Simulation summary

Compound; Symmetry; Functional; Remark; Result; experiment
orthorhombic NbMoSi; No. 62; PET-OMat-S (machine-learned potential); without LO-TO splitting; highest zone-center phonon 435 cm⁻¹; -
monoclinic CuV2Se4; No. 12; PBEsol+DMFT; -; "largest lasting moment of a d shell in the paramagnet 0.845 μB; largest instantaneous moment of a d shell 2.013 μB; mass enhancement of the quasiparticles 1.766"; -
In3GaAl2PN5; Cm; LDA; doubtful: it includes the strain energy of another functional's geometry; formation energy -0.54 eV per atom; -
orthorhombic RhFe3; No. 59; HSEsol; doubtful: it relaxed to a cell whose proportions differ from the given one's by over 8%; magnetic moment 2.56 μB per atom; Fe0.75Rh0.25 (alloy): saturation moment per atom = 2.39 μB (0 K)